Simulation summary

ZrMo3C4 [I4/mmm], at the lattice parameters of ZrTa3C4; DFT (LDA); electronic density of states near the Fermi level (within about 0.2 eV): 0.611 states/eV per atom
Fe5Ga [Cmmm], (001) biaxial strain, ε∥ = +1.6%, ε⊥ = 0; DFT-PBEsol; electronic density of states near the Fermi level (within about 0.2 eV): 0.845 states/eV per atom; degree of spin polarisation around EF: -13.24 %; largest on-site spin moment: 2.406 μ_B; strain energy per atom: 6.691 meV per atom; average in-plane normal stress (+ tensile, − compressive): 5.777 GPa
LaSc2In3 [P4/mmm]; vdW-DF3-opt1; electronic density of states near the Fermi level (within about 0.2 eV): 0.641 states/eV per atom; Hill shear modulus: 26.29 GPa; VRH-averaged elastic modulus E: 69.61 GPa; second-order elastic constant C11: 73.70 GPa; second-order elastic constant C12: 61.98 GPa; second-order elastic constant C13: 58.42 GPa
B8 AlAs, +2.4% equibiaxial strain in (0001); hybrid DFT (HSE06); electronic density of states near the Fermi level (within about 0.2 eV): 0.113 states/eV per atom; strain energy per atom: 11.11 meV per atom; average in-plane normal stress (+ tensile, − compressive): 4.270 GPa
Pt5SiP [P4/mmm]; hybrid DFT (HSE06); electronic density of states near the Fermi level (within about 0.2 eV): 0.312 states/eV per atom
Zr4GeC2P [P-6m2]; DFT (r2SCAN); electronic density of states near the Fermi level (within about 0.2 eV): 0.308 states/eV per atom
TaVCSe2 [P3m1], at the lattice parameters of TaNbCSe2; HSE06+D3(BJ); electronic density of states near the Fermi level (within about 0.2 eV): 0.217 states/eV per atom
CuGaAl [I4mm]; hybrid DFT (HSE06); electronic density of states near the Fermi level (within about 0.2 eV): 0.293 states/eV per atom; mean Fermi speed: 12.98 10⁵ m/s
TaV3CN [Imm2], at the lattice parameters of TaMo3CN; hybrid DFT (HSE06); electronic density of states near the Fermi level (within about 0.2 eV): 0.680 states/eV per atom
ZnSiBi2 [I-42d]; r2SCAN+SOC; electronic density of states near the Fermi level (within about 0.2 eV): 0.067 states/eV per atom
NbHf2SiC4 [P3m1]; TM; electronic density of states near the Fermi level (within about 0.2 eV): 0.428 states/eV per atom
LaAg2Pt3 [Cmmm]; r2SCAN+SOC; electronic density of states near the Fermi level (within about 0.2 eV): 0.415 states/eV per atom